{"formula": "CoAg3", "sg": "Pmm2", "case": "[100] axis strained uniaxially by -3%", "xc": "GGA-PBEsol", "calculated band gap [eV]": 0.00}
{"formula": "TiTaSi4", "sg": "F222", "case": "[100] axis strained uniaxially by +3%", "xc": "PET-OMat-S (machine-learned potential)", "volume [Å³ per atom]": 14.7}
{"formula": "PdIrSi", "sg": "P-62m", "xc": "GGA-PBEsol", "energy of formation [eV per atom]": -0.57}
{"formula": "AlB2P3", "sg": "P-3m1", "xc": "PBE+D3(BJ)", "density of states within about 0.4 eV of the Fermi level [states/eV per atom]": 0.238}
{"formula": "Gd2O2Se", "sg": "P-3m1", "case": "-0.75% uniaxial strain along [0001]", "xc": "SCAN", "largest spin moment on one atom [μB]": 6.838}
{"formula": "LaFe2Si2", "sg": "I4/mmm", "xc": "GGA-PBE", "volume [Å³ per atom]": 16.3}
{"formula": "NbReSSe3", "sg": "P3m1", "xc": "LDA", "density of states within about 0.2 eV of the Fermi level [states/eV per atom]": 0.747, "largest spin moment on one atom [μB]": 0.000}
{"formula": "Sc4AlGaN6", "sg": "P4/nmm", "case": "+1.5% biaxial strain in the (100) plane", "xc": "GGA-PBEsol", "energy relative to the unstrained cell [meV/atom]": 6.919, "mean in-plane stress, positive in tension [GPa]": 7.058}